Calculated properties

ordered Ta$_{1.5}$Nb$_{0.5}$GaB (space group No. 8) was studied in r2SCAN meta-GGA, where its density equals 11.07 g/cm³, its mean distance to the nearest neighbour equals 2.373 Å, its lattice constant a equals 13.87 Å, its lattice constant b equals 3.167 Å, its lattice constant c equals 5.489 Å and its β of the conventional cell equals 97.59 °.
Within HSE06 hybrid DFT, chalcopyrite InAgS$_{2}$ (space group No. 122) is found to have a calculated smallest direct gap of 1.550 eV. In the lab, InAgS2 (I-42d) shows a band gap of 1.9 eV (chalcopyrite, 298 K, low-temperature form).